DFT results

* amorphous InGaZnO4 cooled from the melt at 3 K/ps, O atom (neighbours Ga at 1.88 Å (which has 4 O), In at 2.19 Å (7 O), In at 2.19 Å (6 O); 3.26 Å from the defect) at an O vacancy holding one H (charge +1; as H on metal; the missing O was bonded to 2 Ga and 1 Zn; nearest metals Ga at 1.7 Å, Zn at 1.8 Å, Ga at 2.1 Å, Zn at 3.6 Å and In at 3.6 Å): LAK ΔSCF on r²SCAN geometries (remark: not checked against measurements; a learned potential made the glass; includes a lasting rearrangement of the glass; without the cell's charged background, about 0.2 eV higher per unit of positive charge) ΔBE(O 1s) relative to the O mean in the defect-free film -0.50 eV